The reaction Si-O + NH3 → Si-NH2 + H-O of one molecule with one Si-O bond in glassy ZrSiO₄ (for one 1.64 Å Si–O bond chosen for a low-energy transition state, attacked Si bonded to 4 O, leaving O bonded to 1 Si and 2 Zr at 100° and 137° to that bond) was studied in transition-state theory on r2SCAN+rVV10 (remark: not checked against measurements; a learned potential made the glass; other bonds change too; the search is unsure in glasses with a metal; no tunnelling or back reaction), where its log10(r/s⁻¹) for the per-bond rate r at 400 °C and an equilibrium gas pressure of 1 bar equals 3.2 and its log10(r/s⁻¹) for the per-bond rate r at 900 °C and an equilibrium gas pressure of 1 bar equals 4.0.
Within transition-state theory on r2SCAN+rVV10, the reaction Sn-O + NH3 → Sn-NH2 + H-O of one molecule with one Sn-O bond in amorphous ZnSnO3 (at one 2.04 Å bond picked as typical, with the attacked Sn bonded to 6 O, and the leaving O to 2 Sn and 1 Zn at angles of 127° and 128° to the bond) (remark: not checked against measurements; a learned potential made the glass; other bonds change too; the search is unsure in glasses with a metal; rough, as the saddle's unstable mode wasn't resolved; includes a lasting rearrangement of the glass; a higher saddle may lie on the way; no tunnelling or back reaction) is found to have a log10(r/s⁻¹) for the per-bond rate r at 400 °C and an equilibrium gas pressure of 1 bar of -13.7 and a log10(r/s⁻¹) for the per-bond rate r at 900 °C and an equilibrium gas pressure of 1 bar of -5.9.
Within transition-state theory on r2SCAN+rVV10, the reaction Ge-Ge + H2S → Ge-SH + H-Ge of one molecule with one Ge-Ge bond in amorphous GeSe (at one 2.72 Å bond picked as typical, with the attacked Ge bonded to 2 Se and 1 Ge, and the leaving Ge to 2 Se and 2 Ge at angles of 114°, 115° and 127° to the bond) (remark: not checked against measurements; a learned potential made the glass; other bonds change too; may be several orders of magnitude too high; includes a lasting rearrangement of the glass; no tunnelling or back reaction) is found to have a log10(r/s⁻¹) for the per-bond rate r at 25 °C and an equilibrium gas pressure of 1 bar of -15.3.
The reaction Ti-O + NH3 → Ti-NH2 + H-O of one molecule with one Ti-O bond in glassy SrTiO₃ (one representative bond, r = 1.83 Å, attacked atom Ti (neighbors O ×5), leaving atom O (neighbors Ti ×2, Sr ×2, angles to the bond 90°/94°/129°)) was studied in transition-state theory on r2SCAN+rVV10 (remark: not checked against measurements; a learned potential made the glass; other bonds change too; may be several orders of magnitude too high; the search is unsure in glasses with a metal; the attacked bond doesn't fully break; no tunnelling or back reaction), where its log10(r/s⁻¹) for the per-bond rate r at 25 °C and an equilibrium gas pressure of 1 bar equals -23.5.